Q: What does PET-OMat-S (machine-learned potential) give for an atomically thin sheet of ordered Hf$_{0.75}$Ti$_{0.25}$Se$_{2}$ (uniaxial strain of +0.5% in the sheet plane, transverse to the shortest primitive vector)?
A: The strain energy is 0.220 meV/atom and the uniaxial stress (tension positive) is 0.328 N/m.